Simulation summary

HfZrS3 (C2/m) by GGA-PBEsol → D(E) averaged from about 0.2 eV below to about 0.2 eV above EF 0.426 states/eV per atom